Calculated properties

Formula, System, Theory, max. host atom displacement (combined effect of all O in the cell) [Å], "Host deformation energy E_def (per cell, all O atoms combined) [eV]"
atomic O on the Ir(111) surface, "the most weakly bound atom of an adsorbed layer of 5.2 O atoms/nm² (3 per cell), with the others left on the surface, most stable site", rev-vdW-DF2, 0.04, 0.13